Within r2SCAN + T-matrix and Boltzmann transport, a substitutional cobalt impurity at the zinc site in wurtzite zinc oxide (neutral, 3 unpaired electrons, 1e20 defects/cm³) (remark: this method missed its lab check; leaves out scattering by the defect's spin or reorientation; the change in the bonds probably reaches beyond the atoms calculated) is found to have an average defect scattering rate of 1.5 THz phonons from mass contrast alone of 0.0095 ns⁻¹, an average defect scattering rate of 2 THz phonons from mass contrast alone of 0.034 ns⁻¹, an average defect scattering rate of 3 THz phonons from mass contrast alone of 0.48 ns⁻¹ and an average defect scattering rate of 4 THz phonons from mass contrast alone of 0.83 ns⁻¹. Within r2SCAN + T-matrix and Boltzmann transport, Ce on Ga's site in ZnInGaO4 (R3m) (ordered model, charge +1, no free-carrier scattering, 1e20 defects/cm³) (remark: this method missed its lab check on dopants that give free carriers; the real, disordered material conducts heat much less well) is found to have an average defect scattering rate of 0.5 THz phonons from mass contrast alone of 0.0062 ns⁻¹, an average defect scattering rate of 1 THz phonons from mass contrast alone of 0.11 ns⁻¹, an average defect scattering rate of 1.5 THz phonons from mass contrast alone of 0.69 ns⁻¹, an average defect scattering rate of 2 THz phonons from mass contrast alone of 2.1 ns⁻¹, an average defect scattering rate of 3 THz phonons from mass contrast alone of 4.8 ns⁻¹ and an average defect scattering rate of 4 THz phonons from mass contrast alone of 35 ns⁻¹. Within HSE06 (partly with r2SCAN force constants) + T-matrix and Boltzmann transport, a substitutional tungsten atom in cubic diamond (carbon) (charge -1, 1 unpaired electron, no free-carrier scattering, 1e20 defects/cm³) (remark: the same calculation in r2SCAN missed its lab check on dopants that give free carriers; leaves out scattering by the defect's spin or reorientation; rough, as its electronic state depends on the k-points; the force constants are rough) is found to have an average defect scattering rate of 4 THz phonons from mass contrast alone of 24 ns⁻¹, an average defect scattering rate of 6 THz phonons from mass contrast alone of 1300 ns⁻¹, an average defect scattering rate of 8 THz phonons from mass contrast alone of 270 ns⁻¹, an average defect scattering rate of 12 THz phonons from mass contrast alone of 78 ns⁻¹, an average defect scattering rate of 16 THz phonons from mass contrast alone of 55 ns⁻¹ and an average defect scattering rate of 24 THz phonons from mass contrast alone of 75 ns⁻¹. A substitutional lead impurity at the gallium site in alpha-gallium nitride (charge -1, no free-carrier scattering, 1e20 defects/cm³) was studied in HSE06 (partly with r2SCAN force constants) + T-matrix and Boltzmann transport (remark: the same calculation in r2SCAN missed its lab check on dopants that give free carriers), where its average defect scattering rate of 1 THz phonons from mass contrast alone equals 0.20 ns⁻¹, its average defect scattering rate of 1.5 THz phonons from mass contrast alone equals 1.3 ns⁻¹, its average defect scattering rate of 2 THz phonons from mass contrast alone equals 6.0 ns⁻¹, its average defect scattering rate of 3 THz phonons from mass contrast alone equals 130 ns⁻¹, its average defect scattering rate of 4 THz phonons from mass contrast alone equals 78 ns⁻¹ and its average defect scattering rate of 6 THz phonons from mass contrast alone equals 35 ns⁻¹.